{"compound": "monoclinic CaAg₂CoF₆", "space_group": "No. 14", "method": "r²SCAN+U", "μ0M [T]": 0.25}
{"compound": "Nb2NiSi2", "space_group": "C2/m", "method": "r2SCAN", "Ni-site Vzz [×10²¹ V/m²]": 2.94, "nickel electric field gradient (EFG) asymmetry parameter": 0.25, "abs(CQ) for Ni [MHz]": 11.5, "highest nuclear quadrupole resonance frequency of nickel [MHz]": 5.82}
{"compound": "tetragonal AlVSbO₆", "space_group": "No. 102", "method": "r²SCAN+U", "C11 [GPa]": 325, "C12 [GPa]": 190, "C13 [GPa]": 158, "C33 [GPa]": 487, "C44 [GPa]": 147, "C66 [GPa]": 236}
{"compound": "tetragonal Ag₉Au₂Sb", "space_group": "No. 123", "method": "r2SCAN", "bare Drude plasma energy [eV]": 6.71, "smallest principal Drude plasma energy ħω_p [eV]": 6.55, "LSPR quality factor −ε′/ε″ (λ = 633 nm)": 2.3, "absorptance averaged over the solar spectrum in the opaque limit [%]": 21, "light transmittance τv of a 10 nm layer [%]": 42, "hyperbolic window width [eV]": 0.00}